Computed values

With EV93, we obtain for Ag2CuAlSe4 (space group I-4) a near-Fermi-level density of states (DOS, window half-width ≈ 0.4 eV) of 0.622 states/eV per atom.

Calculations on MnO (space group P42/mmc) with DFT (r2SCAN) yield a near-Fermi-level density of states (DOS, window half-width ≈ 0.4 eV) of 0.443 states/eV per atom, a spin polarization near the Fermi level of 33.15 % and a maximum local spin moment of 3.444 μB. In the lab, MnO (Fm-3m) shows an ordered moment of 4.79 μB (for Mn).

With hybrid DFT (HSE06), we obtain for Ta2Se (space group P4/nmm) a near-Fermi-level density of states (DOS, window half-width ≈ 0.4 eV) of 0.495 states/eV per atom.

With DFT (r2SCAN), we obtain for layered perovskite Sr2RuO4 a near-Fermi-level density of states (DOS, window half-width ≈ 0.4 eV) of 0.459 states/eV per atom.

Calculations on neutral interstitial H (H_{i}) in Ba2PdAg3Sb4 (space group P-4m2) (30-atom host supercell) with HISS (remark: doubtful) yield a near-Fermi-level density of states (DOS, window half-width ≈ 0.4 eV) of 0.297 states/eV per atom.

With TM, we obtain for As substituting for Sb in CaFe4Sb12 (space group Im-3) (1 in 24) a near-Fermi-level density of states (DOS, window half-width ≈ 0.4 eV) of 0.581 states/eV per atom, a spin polarization near the Fermi level of -56.60 %, a total spin magnetic moment of the cell of 3.953 μB and a maximum local spin moment of 0.636 μB.

Calculations on ScZr9In2 (space group P4/mmm) with AM05 yield a near-Fermi-level density of states (DOS, window half-width ≈ 0.4 eV) of 1.160 states/eV per atom.

With DFT (r2SCAN), we obtain for PdPt6 (space group C2/m) a near-Fermi-level density of states (DOS, window half-width ≈ 0.4 eV) of 1.464 states/eV per atom.

Calculations on a neutral B vacancy in VB (space group Pnma) (32-atom cell) with DFT-PBEsol yield a near-Fermi-level density of states (DOS, window half-width ≈ 0.4 eV) of 0.403 states/eV per atom.

Calculations on Ru2Co3NiAl6 (space group Pmmm) with DFT-PBEsol yield a near-Fermi-level density of states (DOS, window half-width ≈ 0.4 eV) of 0.475 states/eV per atom.

With optB88-vdW, we obtain for a S substitutional on N (SN) in MnN (space group I4/mmm) (on 1 of 16 sublattice sites) a near-Fermi-level density of states (DOS, window half-width ≈ 0.4 eV) of 0.640 states/eV per atom, a spin polarization near the Fermi level of -0.31 %, a total spin magnetic moment of the cell of 0.569 μB and a maximum local spin moment of 2.974 μB.

Calculations on Ta11MoIr12 (space group Cm) with HSE12+SOC yield a near-Fermi-level density of states (DOS, window half-width ≈ 0.4 eV) of 0.533 states/eV per atom.